{"formula": "L10 AuCu", "sg": "P4/mmm", "case": "Sn substituting for Au, 1 in 16", "xc": "r²SCAN", "mean distance from the doped site to its 12 nearest neighbours [Å]": 2.794, "change in volume per atom [%]": 0.843}
{"formula": "Ba2SrNBi", "sg": "P2/m, No. 10", "case": "S_Bi defect, 1 in every 6 substituted", "xc": "GGA-PBEsol", "remark": "doubtful: the result may have an error that comes from the set-up or the analysis", "mean distance from the doped site to its 12 nearest neighbours [Å]": 3.690}
{"formula": "InSn", "sg": "Pmmn", "case": "Zn substituting for In, 25% Zn", "xc": "GGA-PBEsol", "mean distance from the doped site to its 12 nearest neighbours [Å]": 3.244, "change in volume per atom [%]": -4.779}
{"formula": "Ag9ZnAl2", "sg": "P4/mmm, No. 123", "case": "Pd_Ag defect (site 3 of 4), 1 in every 18 substituted", "xc": "r²SCAN", "mean distance from the doped site to its 12 nearest neighbours [Å]": 2.846, "change in volume per atom [%]": -0.918}
{"formula": "CoAg2Cu", "sg": "P3m1, No. 156", "case": "Cd_Cu defect (next to 3 Ag, 3 Co and 6 Cu), with 8.33% cadmium", "xc": "r²SCAN", "remark": "doubtful: the cells may differ in a second way, such as a distortion that only some of them made, so their differences needn't come from the stated change", "mean distance from the doped site to its 12 nearest neighbours [Å]": 2.766}
{"formula": "cubic perovskite BaSnO3", "case": "Sc_Ba defect, with 14.3% scandium", "xc": "r²SCAN", "remark": "doubtful: the result may have an error that comes from the set-up or the analysis", "mean distance from the doped site to its 12 nearest neighbours [Å]": 2.761}
{"formula": "In", "sg": "I4/mmm", "case": "Ga substituting for In, 1 in 32", "xc": "r²SCAN", "mean distance from the doped site to its 12 nearest neighbours [Å]": 3.282, "change in volume per atom [%]": -0.907}
{"formula": "Mg2Ir3Zn3", "sg": "Amm2, No. 38", "case": "Co_Ir defect (site 2 of 2), 1 in every 9 substituted", "xc": "r²SCAN", "remark": "doubtful: the run may have ended in a false, metastable or unconverged electronic or spin state", "mean distance from the doped site to its 12 nearest neighbours [Å]": 2.744, "change in volume per atom [%]": -0.174}
{"formula": "AgInSn2", "sg": "P4/mmm, No. 123", "case": "Cd_Ag defect, 1 in every 9 substituted", "xc": "r²SCAN", "mean distance from the doped site to its 12 nearest neighbours [Å]": 3.197}
{"formula": "zeta′-Au5Sn", "case": "Be_Sn defect, 1 in every 4 substituted", "xc": "GGA-PBEsol", "remark": "doubtful: a label or description may not fit the structure that was computed", "mean distance from the doped site to its 12 nearest neighbours [Å]": 2.852}